When Pt substituting for Co (site 2 of 2) in Co3NiSi8 (Pmmm) (1 in 6) is calculated with revTPSS (remark: doubtful: it includes the strain energy of another functional's geometry), the substitution energy is 0.38 eV.
When the (110) surface of rock-salt LuSe (Fm-3m) (11.9 Å film) is calculated with PBE+D4, the work function is 3.30 eV.
When the BiCdO₂Br(010) surface (P2₁/m) (8.4 Å film) is calculated with PBE+D3(BJ) (remark: doubtful: it includes the strain energy of another functional's geometry), the surface energy is 0.58 J/m2.
We ran DFT (r2SCAN) on cotunnite (PbCl₂) and found that its enthalpy of formation is -1.39 eV atom⁻¹. In experiments on it, the formation enthalpy is -359.1 kJ/mol, or -1.241 eV/atom (C23, 298 K).
We ran LAK on Ga_Si (3-fold site) in Si₂CGe (P6₃mc) (25% Ga) and found that its mean density of states in a window of roughly ±0.4 eV centred on EF is 0.121 states/eV per atom.
We ran r2SCAN+SOC on Cs2PtCl5F (I4mm) and found that its ΔH_mix relative to Cs₂PtF₆ (Fm-3m) and Cs₂PtCl₆ (Fm-3m) is 15.75 meV per atom.
We ran DFT-PBE on a sheet of Cr₃InO₄Cl₄ (remark: doubtful) and found that its electron affinity χ is 4.77 eV.
We ran DFT (LDA) on the WMgO₄(110) surface (I4₁/amd) (7.1 Å film) and found that its electron affinity χ is 3.84 eV.
When MoTaAs₂I₂ (Cm) is calculated with PBE+D3(BJ), the volume per atom is 22.5 Å³/atom.
We ran DFT (r2SCAN) on Bi substituting for Te (next to 1 Cd and 3 Mg) in MgCd3ZnTe5 (Cm) (1 in 15) and found that its total magnetic moment per cell is 1 μB and its maximum spin magnetic moment on a single atom is 0.427 μB.
When the (001) surface of α-cristobalite SiO2 (P43212) (8.8 Å film) is calculated with DFT (r2SCAN), the electron affinity χ is 4.30 eV. In the lab, SiO2 (amorphous) shows an electron affinity of 0.9 eV (298 K).
We ran DFT-PBEsol on Ga_Sn (6-fold site) in ordered Sn₁.₅GeSi₀.₅N₄ (C2/m) (1 in 6) and found that its unit-cell parameter a is 10.41 Å, its unit-cell edge length b is 6.013 Å, its lattice parameter c is 6.038 Å, its mean distance between the dopant and its 6 nearest neighbours is 2.061 Å and its volumetric strain based on volume per atom is -1.937 %.